Calculated properties

1. Ga7P6Sb (R3m): PET-OMat-S (machine-learned potential) Hill-averaged shear modulus G_H 40.28 GPa, E_Hill 100.9 GPa, elastic stiffness coefficient c11 127.1 GPa, elastic stiffness coefficient c12 38.15 GPa, elastic stiffness coefficient c13 35.11 GPa, elastic stiffness coefficient c33 140.1 GPa
2. Cs₆AgAuSe₂ (P-6m2, #187): SCAN mean atomic volume 56.1 A^3/atom
3. Mg₂PN₃ (Cmc2₁, #36), -1.2% biaxial strain in the (100) plane: HSE06 hybrid DFT first-shell N bond distance (max.) 1.674 Å, relative change in the (100) interplanar spacing 0.852 %
4. Zn₄SeSTe₂ (Aem2, #39): DFT (PBEsol) B_0 60 GPa
5. BaMgPb (P4/nmm, #129): HISS calculated E_g 0.00 eV
6. Br (Immm, #71): rVV10 B_0 27 GPa; vs measured: Br2 (solid, Cmce): bulk modulus = 12.2 GPa
7. K₂NbBr₂I₄ (I4/mmm, #139): HSE06 hybrid DFT (remark: doubtful: a missing or small moment may come from starting with too little spin, or none) electronic DOS in a window of about ±0.2 eV centered on the Fermi energy 0.454 states/eV per atom
8. VCoNiSi₃ (R3m, #160), +0.75% uniaxial strain along [1-100]: HSE06 hybrid DFT calculated E_g 0.26 eV
9. Cs₂NiF₅ (P4/mmm, #123): DFT-LDA highest spin moment of any atom 0.501 Bohr magnetons
10. Zn₂AgS₄ (Fd-3m, #227): TM (remark: doubtful: it includes the strain energy of another functional's geometry) E_form -0.10 eV per atom
11. SrGa6 (Pm-3m): r2SCAN meta-GGA ρ_calc 4.108 g/cm3, average nearest-neighbor distance ⟨d_NN⟩ 2.597 Å, lattice parameter a 5.892 Å, average of the 24 shortest interatomic distances from the Sr site 4.323 Å
12. Fe₂CoPd (Cmmm, #65), +1.5% biaxial strain in the (001) plane: DFT (PBEsol) first-shell Pd bond distance (max.) 3.216 Å, relative change in the (001) interplanar spacing -1.290 %